Simulation summary

an O vacancy with added 2 H near the interface of amorphous La2O3 on amorphous SiO2 (1.6 Å into the amorphous SiO2 from interface 1) was studied in DFT-HSE06 (remark: one site in one model; a metastable level; this method missed its lab check), where its Fermi level above the amorphous La<sub>2</sub>O<sub>3</sub> VBM at which charge states +1 and 0 have equal formation energy equals 0.25 eV.